Task: estimate the r²SCAN+D3(BJ)-ATM result for rhombohedral RbIF₆ (space group R-3) (remark: doubtful).
Answer: direction-averaged hole mass mh (harmonic mean) 6.090 m_e